wurtzite GaN, point defect Mo_i, charge +2, spin 1, about Cs symmetry, nucleus: Ga with 4 N at 1.94 to 1.96 Å, 3.68 Å from the atom with the most spin, mean of 2 alike by PBEsol on HSE06 geometries (remark: the isotropic part lacks core polarization) => isotropic hyperfine parameter a(⁶⁹Ga) 37.2 MHz, Ga-69 dipolar hyperfine constant A_dip (A∥ = A_iso + 2A_dip) 1.97 MHz